RbCdBiBr2Cl4 (C2, monoclinic) / LAK (remark: doubtful: it includes the strain energy of another functional's geometry) / energy of mixing from RbCdBiBr6 and RbCdBiCl6 in the P312 structure: -1.904 meV/atom
RbCdBiBr5Cl (P1, triclinic) / DFT-r2SCAN / energy of mixing from RbCdBiBr6 and RbCdBiCl6 in the P312 structure: -0.479 meV/atom
RbCdBiBrCl5 (P1) / DFT-HSE06 / energy of mixing from RbCdBiBr6 and RbCdBiCl6 in the P312 structure: 0.149 meV/atom